First-principles data

| formula | case | functional | remark | mean length of the Bi atom's bonds to the host (in the third atomic layer (between the dimer rows)) [Å] | mean length of the Bi atom's bonds to the host (in the third atomic layer (under a dimer row)) [Å] | mean length of the Bi atom's bonds to the host (in the fourth atomic layer (between the dimer rows)) [Å] | mean length of the Bi atom's bonds to the host (in the fourth atomic layer (under a dimer row)) [Å] | mean length of the Bi atom's bonds to the host (in the sixth atomic layer) [Å] | mean length of the Bi atom's bonds to the host (in the ninth atomic layer) [Å] |
|---|---|---|---|---|---|---|---|---|---|
| H-covered Si(001)-2×1, strained by −3.0% in its plane | neutral Bi atom on Si's site, 2.22 nm² cell | r2SCAN+rVV10 | a state is metallic, and so sensitive to the k-mesh | 2.62 | 2.61 | 2.62 | 2.58 | 2.60 | 2.59 |